Computed values

crystal  space group  case  method  density of states within about 0.4 eV of the Fermi energy [states/eV per atom]
Ti2NbB4  Immm  Sn substituting for Nb, 1 in 5  HSE06  0.211
Mg4Sc5Au  P4/mmm, #123  -  WC  1.078